Simulation summary

1. ordered Cs2AuSb0.5As0.5 in Amm2: PBEsol electron band mass 0.44 m₀
2. ReNi8 in I4/mmm: LDA volume 10.5 Å^3/atom
3. β-HfMo2O8, +1% biaxial strain in the (001) plane: r2SCAN (remark: without LO-TO splitting) highest phonon wavenumber at q = 0 (without LO–TO splitting) 1026 cm-1
4. ZrScAu2 in P4mm: PBEsol N(E) within ~0.4 eV of EF 0.916 states/eV per atom, maximum phonon frequency at Γ (simulation cell) 238.9 cm-1